First-principles data

## CoSnSi (F$\bar{4}$3m, no. 216)
r2SCAN+rVV10 results
V/N: 15.8 Å3/atom

## SnZn$_{3}$SSe$_{3}$ (P3m1, no. 156)
DFT-PBEsol results
V/N: 24.2 Å3/atom

## AuAg (C2/m, no. 12)
HSEsol results
V/N: 16.8 Å3/atom

## Na$_{4}$ZnP$_{2}$ (R$\bar{3}$m, no. 166)
PET-OMat-S (machine-learned potential) results
V/N: 25.3 Å3/atom